Calculated properties

At the r²SCAN level, a neutral missing oxygen atom in orthorhombic perovskite GaGdO3 (site 4c at 0.47 0.25 0.6, O-rich) shows a formation energy E_f of 5.76 eV.

At the r²SCAN level, a neutral missing oxygen atom in UPr3O6Cl3 [P63/m] (O-rich) shows a formation energy E_f of 3.79 eV.

According to r²SCAN, a neutral missing niobium atom in wolframite NbInO4 (Nb-rich) has a formation energy E_f of 15.15 eV.

At the r²SCAN level, a neutral missing palladium atom in PdMnZr2 [P4/mmm] (Pd-rich) shows a formation energy E_f of 2.09 eV.

At the r²SCAN level, a neutral Ti vacancy in BiTi8O7 [Cmmm] (site 4h at 0.33 0 0.5, Ti-rich) shows a formation energy E_f of 0.73 eV.

According to r²SCAN, a neutral Sn vacancy in Zn2SnO4 [P4122] (Sn-rich) has a formation energy E_f of 9.55 eV.

At the r²SCAN level, a neutral missing oxygen atom in TiO5S [C2/c] (site 8f at 0.22 0.03 0.67, O-rich) shows a formation energy E_f of 2.54 eV.

According to r²SCAN, a neutral missing nickel atom in Ni2BaSi2 [Cmcm] (Ni-rich) has a formation energy E_f of 1.66 eV.

At the r²SCAN level, a neutral missing silver atom in Mo6AgS8 Chevrel phase (Ag-rich) shows a formation energy E_f of 0.29 eV.

According to r2SCAN+U, a neutral missing oxygen atom in Ti2MgO4 [I41/a] (O-rich) has a formation energy E_f of 6.49 eV.

According to r²SCAN, a neutral missing aluminum atom in Al5Co2 [P63/mmc] (site 12k at 0.19 0.39 0.06, Al-rich) (remark: ends as Co on Al's site beside a vacancy of Co) has a formation energy E_f of 1.79 eV.

At the r²SCAN level, a neutral missing arsenic atom in Cr2As [P4/nmm] (As-rich) (remark: ends as Cr on As's site beside a vacancy of Cr) shows a formation energy E_f of 2.55 eV.

At the r²SCAN level, a neutral missing gold atom in Au8Sr3Ge3 [Pnnm] (site 4g at 0.19 0.5 0, Au-rich) shows a formation energy E_f of 0.65 eV.

According to r²SCAN, a neutral missing boron atom in Ta3B4 [Immm] (site 4i at 0 0 0.44, B-rich) has a formation energy E_f of 0.87 eV.

According to r2SCAN+U, a neutral missing oxygen atom in Ti4CaO8 [P-1] (site 2i at 0.32 0.19 0.31, O-rich) has a formation energy E_f of 6.12 eV.

According to r2SCAN+rVV10, a neutral missing tellurium atom in SnHgCu2Te3S [Cm] (site 4b at 0.13 0.25 0.77, Te-rich) has a formation energy E_f of 1.39 eV.